DFT results

r²SCAN predicts that polar orthorhombic (Pca2_1) HfO2, W on 12.5% of cation sites, compensating cation vacancies on 6.25% of cation sites (0 GPa, Hf26W4O64 quasirandom supercell, single configuration, single domain, 1-axis on the long axis, 3-axis on the polarization vector as defined from cubic fluorite) (remark: not checked against measurements) has a thin-film piezoelectric coefficient d33,f along c, substrate-clamped of -5.38 pm/V.
r²SCAN predicts that polar orthorhombic (Pca21) HfO2 with Ba on 3.12% of the cation sites and compensating vacancies on 1.56% of the O sites ((111)-oriented film, ε = +2% (biaxial), one Hf31BaO63 special quasirandom structure, monodomain, x1 along the long cell axis, x3 along P referenced to fluorite) (remark: not checked against measurements) has an out-of-plane d33,f of a substrate-clamped film of -2.40 pm/V.
DFT-LDA gives wurtzite GaN containing 8.33 at.% lanthanum relative to total cations ((0001) thin film under 0% biaxial strain, one quasirandom Ga44La4N48 supercell, monodomain state) (remark: the same calculation in r2SCAN+rVV10 missed its lab check) an out-of-plane d33,f of a substrate-clamped film of 2.92 pm/V.
DFT-LDA predicts that wurtzite Al0.75Sc0.25N containing 8.33 at.% lanthanum relative to total cations ((0001) thin film under -2% biaxial strain, one quasirandom Al32Sc12La4N48 supercell, monodomain state) (remark: the same calculation in r2SCAN+rVV10 missed its lab check) has an out-of-plane d33,f of a substrate-clamped film of 8.62 pm/V.
r2SCAN+rVV10 predicts that Ca/Zr co-substituted wurtzite AlN with cation-site fractions of 8.33% Ca and 8.33% Zr ((0001) thin film under -3% biaxial strain, one quasirandom Al40Ca4Zr4N48 supercell, monodomain state) (remark: this method missed its lab check) has an out-of-plane d33,f of a substrate-clamped film of 2.93 pm/V.
r²SCAN predicts that wurtzite AlN with Zn on 8.33% of the cation sites and Si on 8.33% of the cation sites ((0001) film at -1% biaxial strain, one quasi-random Al40Zn4Si4N48 cell, single domain) (remark: the same calculation in r2SCAN+rVV10 missed its lab check) has an out-of-plane d33,f of a substrate-clamped film of 2.89 pm/V.
r2SCAN+rVV10 gives Hf0.5Zr0.5O2:Ge (Pca2₁, Ge on 6.25% of cation sites) (0 GPa, Hf15Zr15Ge2O64 quasirandom supercell, single configuration, single domain, 1-axis on the long axis, 3-axis on the polarization vector as defined from cubic fluorite) (remark: not checked against measurements) a thin-film piezoelectric coefficient d33,f along c, substrate-clamped of -4.54 pm/V.
DFT-LDA gives wurtzite Al0.75Sc0.25N containing 16.7 at.% yttrium relative to total cations ((0001) thin film under +1% biaxial strain, one quasirandom Al28Sc12Y8N48 supercell, monodomain state) (remark: the same calculation in r2SCAN+rVV10 missed its lab check) an out-of-plane d33,f of a substrate-clamped film of 19.50 pm/V.
r2SCAN+rVV10 predicts that wurtzite ZnO containing 8.33 at.% calcium relative to total cations ((0001) thin film under +3% biaxial strain, one quasirandom Zn44Ca4O48 supercell, monodomain state) (remark: this method missed its lab check) has an out-of-plane d33,f of a substrate-clamped film of 14.36 pm/V.
r²SCAN predicts that polar orthorhombic (Pca21) Hf0.5Zr0.5O2 with La on 6.25% of the cation sites and compensating vacancies on 1.56% of the O sites ((001)-oriented film, ε = 0% (biaxial), one Hf15Zr15La2O63 special quasirandom structure, monodomain, x1 along the long cell axis, x3 along P referenced to fluorite) (remark: not checked against measurements) has an out-of-plane d33,f of a substrate-clamped film of -3.91 pm/V.
GGA-PBEsol predicts that wurtzite GaN with Sc on 16.7% of the cation sites ((0001) film at +3% biaxial strain, one quasi-random Ga40Sc8N48 cell, single domain) (remark: the same calculation in r2SCAN+rVV10 missed its lab check) has an out-of-plane d33,f of a substrate-clamped film of 8.04 pm/V.
GGA-PBEsol gives wurtzite GaN with Y on 33.3% of the cation sites ((0001) film at +2% biaxial strain, one quasi-random Ga32Y16N48 cell, single domain) (remark: the same calculation in r2SCAN+rVV10 missed its lab check) an out-of-plane d33,f of a substrate-clamped film of 11.91 pm/V.